Bi4MgTe7 (space group P-3m1, no. 164) / r2SCAN+rVV10 and r2SCAN / mean longitudinal polar phonon: 16 meV
Ca2CuP3Zn2 (space group P63/mmc, no. 194) / r²SCAN / mean longitudinal polar phonon: 38 meV
As3Rb2 (space group Fmmm, no. 69) / r2SCAN+rVV10 and r2SCAN / mean longitudinal polar phonon: 13 meV
ilmenite-type O3SbTl / r2SCAN+rVV10 and r2SCAN / mean longitudinal polar phonon: 41 meV
AgCdCuS4Si (space group I-4, no. 82) / r²SCAN / mean longitudinal polar phonon: 31 meV
In2GaAlS6 (space group C2/c) / r²SCAN / mean longitudinal polar phonon: 34 meV
MgSc2HfS6 (space group R3) / r²SCAN / mean longitudinal polar phonon: 44 meV
AlCOY (space group P63mc, no. 186) / r²SCAN / mean longitudinal polar phonon: 75 meV
CaIn2P2 (space group P63/mmc, no. 194) / r²SCAN / mean longitudinal polar phonon: 39 meV
scheelite-type ErO4V / r²SCAN / mean longitudinal polar phonon: 64 meV
BaNd2S5Zn (space group I4/mcm, no. 140) / r²SCAN / mean longitudinal polar phonon: 32 meV
wurtzite GaSb / r2SCAN+rVV10 and r2SCAN / mean longitudinal polar phonon: 29 meV
BaSn2Te3 (space group P-3m1, no. 164) / r2SCAN+rVV10 and r2SCAN / mean longitudinal polar phonon: 14 meV
AgAl4GaS8 (space group P-42m, no. 111) / r²SCAN / mean longitudinal polar phonon: 45 meV
Hf2La2O5S2 (space group I4/mmm, no. 139) / r²SCAN / mean longitudinal polar phonon: 62 meV
KTmS2 (space group R-3m) / r²SCAN / mean longitudinal polar phonon: 36 meV